Simulation summary

When an unsupported (111) nanosheet comprising 5 cationic layers of orthorhombic Pbcn-HfO2 (indices referred to a 4.9 × 5.7 × 5.2 Å cell, in-plane lattice parameters optimized, as-cut areas used, clean surfaces) is calculated with r2SCAN on r2SCAN+rVV10 geometries (remark: not checked against measurements), the relative energy of the parent bulk polymorph, referenced to bulk monoclinic P21/c is 92.7 meV per cation.

We ran rev-vdW-DF2 on the reaction 13 NiSi(s) + Ni(CO)4(g) → 7 Ni2Si(s) + 2 SiO2(s) + 4 SiC(s) (remark: this method missed its lab check, putting depositions too far uphill) and found that its reaction energy (electronic) is -12.35 eV, its Gibbs free energy change at 200 °C for gaseous reactants and products each at 1 bar is -10.61 eV, its Gibbs free energy change at 300 °C for gaseous reactants and products each at 1 bar is -10.28 eV and its Gibbs free energy change at 400 °C for gaseous reactants and products each at 1 bar is -9.92 eV.

We ran r2SCAN+rVV10 on the reaction H* + H* → H2(g) (recombinative desorption; both atoms leave one Si atom) with both atoms from the first of two neighbouring top atoms that aren't dimerised (SiH-H and SiH-H) on H-covered Si(001)-2×1, strained by +3.0% in its plane (2.51 nm² cell) and found that its change in the reaction energy on including ZPE, with the products fully separated is -0.16 eV.

When the A step (close-packed, with a square microfacet) on the (111) surface of cubic iridium (Ir) (Fm-3m) (unreconstructed, monatomic step, from vicinal (335), terrace width 8.6 Å) is calculated with LDA on rescaled PBEsol geometries (remark: such dipoles came out smaller than the few measured ones), the step dipole moment per repeat unit (positive when it reduces the work function) is 0.083 D.

We ran LDA on r2SCAN+rVV10 geometries on an m-Hf0.5Zr0.5O2 (-111) slab in vacuum (P21/c, 5 cation layers) (1 HCl adsorbed on each side of the slab per 44 Å² cell, alternating Hf and Zr cation planes) (remark: not checked against measurements; sensitive to the arrangement of H) and found that its absolute difference in E_vac between the top and bottom surfaces is 0.03 eV.

When bis(ethylcyclopentadienyl)ruthenium adsorbed on a full inhibitor layer of chlorotrimethylsilane (bound by SiMe3Cl → SiC3H9* + Cl*; 2.2 per nm²) on clean TiN(100) surface (1.78 nm² supercell) is calculated with r2SCAN+rVV10, the nearest-neighbour distance from the molecule's H to inhibitor Cl is 2.75 Å, the height of the precursor Ru atom above the topmost heavy atom of the undisturbed layer is 2.4 Å and the total Bader charge of the adsorbed molecule is 0.02 e.

We ran LAK on Ru on Al's site in a stack of amorphous Al2O3 between Ru(0001) electrodes (mixed O/Ru site (3 O, 2 Ru), 2.0 Å from the electrode's outermost plane at interface 1, 10.5×10¹³ cm⁻²) (remark: one site in one model; far spins add noise; not checked against measurements) and found that its formation energy at the electrode's Fermi level (against hcp Ru and fcc Al) is 4.06 eV.

We ran r2SCAN+rVV10 on the reaction O-H* + RuO4 → O-RuO3(OH)* at a full inhibitor layer of butyltrihydroxysilane (bound by Si(nBu)(OH)3 + H* → SiC4H11O2* + H2O; 2.8 per nm²), less one molecule per cell, on amorphous SiO2 with 4.1 OH/nm² (1.45 nm² supercell) (remark: one patch of a glass that a learned potential made; the slab has a lower form) and found that its transition-state Bader charge of the reacting H atom is 0.65 e and its transition-state Bader charge of the reacting Ru atom is 2.46 e.

We ran r2SCAN meta-GGA on an O atom (bonded to 2 In and 1 Ga; 3.96 Å from the defect) at an O vacancy holding one H (charge -1; as H on metal; the missing O was bonded to 2 Ga and 1 Zn; nearest metals Ga at 1.9 Å, Zn at 2.1 Å, Ga at 2.7 Å, Ga at 3.1 Å and Zn at 3.4 Å) in InGaZnO4 with an amorphous structure (remark: such values missed their lab check; a learned potential made the glass; it may ionize in a larger cell; metals trap two of the electrons, and in HSE06 such forms are almost never as stable as charge +1) and found that its nuclear quadrupole coupling constant C_Q of ¹⁷O is 3.98 MHz and its electric-field-gradient (EFG) asymmetry η is 0.52.

We ran ωB97M-V/C-PCM//B3LYP-D4 on Si–O bond cleavage by aqueous OH⁻ in the low-k organosilicate cluster model Si(CH3)2(OH)-OSi(OH)3 (3 additional explicit water molecules, 1 M etchant, associative mechanism) (remark: this method missed its lab check) and found that its maximum Gibbs energy rise from the reactants or any minimum to a later transition state at 25 °C is 83.1 kJ/mol and its log₁₀(k_TST/s⁻¹) per bond (25 °C, [etchant] = 1 M) is -1.8.

When the gas-phase ion-pair formation e⁻ + TiCl4(NMe3) → TiCl3(NMe3)⁺ + Cl⁻ + e⁻ is calculated with r2SCAN-D4//ωB97X-D3(BJ) (remark: not checked against measurements), the 0 K thermochemical threshold energy is 6.45 eV.

We ran DD-PBE0 on HSE06 geometries on the point defect N_O in tetragonal rutile stannic oxide (charge +1, spin 1, about Cs symmetry, nucleus: N with 3 Sn at 2.14 to 2.43 Å, part of the defect and with the most spin) (remark: this charge is never the stable one) and found that its ¹⁴N isotropic hyperfine coupling constant is 17.6 MHz, its b(¹⁴N) in A∥ = a + 2b is -20.0 MHz, its ¹⁴N quadrupole coupling constant e²qQ/h is -5.19 MHz and its site spin magnetisation (Voronoi-cell integration) is 1.668 electrons.

We ran RPBE + dilute-defect thermodynamics on orthorhombic palladium monosilicide (PdSi) (Pnma) (0.2 at.% Si-rich) (remark: the same calculation in r2SCAN missed its lab check on diffusion in compounds) and found that its Q_eff for Pd vacancy-mediated diffusion, ∥ b, 300 °C (E_f + Em) is 1.50 eV, its Q_eff for Si vacancy-mediated diffusion, ∥ b, 300 °C (E_f + Em) is 2.21 eV, its effective activation energy for diffusion along b via the Pd antisite-vacancy pair at 300 °C (formation + migration) is 4.94 eV, its apparent activation energy for b-axis diffusion at 300 °C, Pd interstitial mechanism, formation plus migration is 3.75 eV and its apparent activation energy for b-axis diffusion at 300 °C, Si interstitial mechanism, formation plus migration is 2.30 eV.

When the reaction GeH4 → GeH3* + H* on 2×1-reconstructed Ge(100) with both atoms of each dimer terminated by one H apiece (lateral cell area 1.28 nm², under 10 Pa of gas) is calculated with transition-state theory on HSE06-D3(BJ)//r2SCAN+rVV10 (remark: r2SCAN+rVV10 missed its lab check on sticking probabilities; with estimated vibrations), the log k (base 10, k in s⁻¹) for the surface reaction from the adsorbed state at 250 °C is -6.0.

We ran transition-state theory on rev-vdW-DF2//r2SCAN+rVV10 (no better than guessing on published processes) on the initial uptake of tricarbonyl(trimethylenemethane)ruthenium after the inhibitor butanal (100 Pa; a layer with a one-molecule gap in each cell wherever it stays) on clean molybdenum (110) versus OH-terminated amorphous SiO2 (4.1 OH/nm²) (precursor partial pressure 10 Pa) (remark: this method missed its lab check on sticking probabilities; first steps on ideal surfaces, not a film's selectivity; one patch of a glass that a learned potential made; the limits are for a further step that takes 1 s or no time; the reference surface relaxed to a lower form; the slab has a lower form; this approach missed its lab check on selectivity; uptake on Mo(110) is rough) and found that its minimum log10 ratio of the uptake rate on Mo(110) to that on SiO2 at 250 °C is -15.7, its minimum log10 ratio of the uptake rate on Mo(110) to that on SiO2 at 350 °C is -13.3, its log10(uptake rate on Mo(110) / uptake rate on SiO2) at 250 °C, upper limit is -13.3 and its log10(uptake rate on Mo(110) / uptake rate on SiO2) at 350 °C, upper limit is -9.3.

When one adsorbed N atom on the bare (100) surface of ZrN is calculated with r2SCAN+rVV10 (remark: not checked against measurements; the program warned about an electronic state), the adatom adsorption energy E_ads (gas-phase atom as zero, negative if bound) is -4.439 eV.

When gaseous Mo(C2Me2)(CO)4 (name: (2-butyne)tetracarbonylmolybdenum) is calculated with PBE0-D3(BJ)//ωB97X-D3(BJ) (remark: not checked against measurements), the vertical ionization energy is 7.54 eV, the IE_ad is 7.33 eV, the vertical first electron affinity is 0.61 eV, the electron affinity E(optimized neutral) − E(optimized anion) is 0.91 eV and the negative-ion vertical detachment energy is 1.73 eV.

When an O-vacancy defect with 2 added H near the interface of amorphous SiO2 on amorphous InGaZnO4, model 2 (in the amorphous SiO2, 0.5 Å away from interface 2) is calculated with HSE06 hybrid DFT (remark: one site in one model; the passivant doesn't stay bonded at the defect; includes a wider rearrangement of the stack; this method missed its lab check), the (+4/+2) charge transition level above the a-InGaZnO4 VBM is 1.66 eV.

We ran PBE0-D3(BJ)//ωB97X-D3(BJ) on the gas-phase conversion of MoF5 to MoF4I via protonolysis by HI with release of HF (remark: the same calculation in ωB97M-V missed its lab check on activation energies) and found that its enthalpy barrier at 298 K with respect to the free reactants on the doublet potential energy surface is 5.7 kJ/mol.

When an O atom (neighbours Zn at 1.97 Å (which has 3 O), Zn at 2.00 Å (4 O), Zn at 2.00 Å (5 O), In at 2.29 Å (5 O); 2.99 Å from the defect) at an O vacancy holding one H (charge +1; as H on metal; the missing O was bonded to 1 In, 1 Ga and 1 Zn; nearest metals Ga at 1.8 Å, Zn at 1.9 Å, In at 2.2 Å, In at 3.5 Å and Ga at 3.5 Å) in amorphous 2:1:2 indium-gallium-zinc oxide is calculated with HSE06 ΔSCF on r2SCAN geometries (remark: not checked against measurements; a learned potential made the glass; without the cell's charged background, about 0.2 eV higher per unit of positive charge), the O 1s core-level shift (CLS) from the mean O binding energy in the pristine film is -0.09 eV.

We ran r2SCAN meta-GGA on interstitial H in amorphous Ga-Zn-O with an Ga/Zn atomic ratio of 2/1 (sample #2, 168 atoms) (remark: a learned potential made the glass; the activation energy is too high, to judge by measurements) and found that its migration energy for long-range transport measured from the global-minimum site, charge state +1 is 1.18 eV.

When the V_N–Si_N pair in β-silicon nitride (at N sites with 3 Si neighbors (average 1.73 Å) and 3 Si neighbors (average 1.74 Å), spin moment 1 μB in the +1 charge state and 0 μB in the 0 charge state, with the 0 charge state in a metastable structure) is calculated with r2SCAN + one-dimensional multiphonon theory with HSE06 coupling (remark: from an extrapolated curve; such values missed their lab check badly, and real capture can be far faster), the hole-capture cross section of the 0 charge state at room temperature, direct multiphonon process is 8.3e-16 cm².

When interstitial H in amorphous In-Zn-O with an In/Zn atomic ratio of 1/5 (5 sites averaged, 3 Zn around the site) is calculated with HSE06 hybrid DFT (remark: a learned potential made the glass; not checked against measurements; in r2SCAN it would probably ionise first at some sites; a larger cell would probably lower r2SCAN's barrier at some sites), the lowest barrier for a single H hop between metal atoms, charge state -1 is 0.86 eV.

We ran DD-PBE0 on N_O in amorphous In-Ga oxide (In:Ga = 1:5) (O position with first-shell Ga at 1.82, 1.85 Å and In at 2.13 Å in the undefected host, EF at the CB minimum, (1/2)N2 and (1/2)O2 as energy references) (remark: a learned potential made the glass; not checked against measurements, and a related check on crystals missed; one site in one model) and found that its formation energy in charge state +1 is 6.81 eV and its formation energy in charge state -1 is 3.13 eV.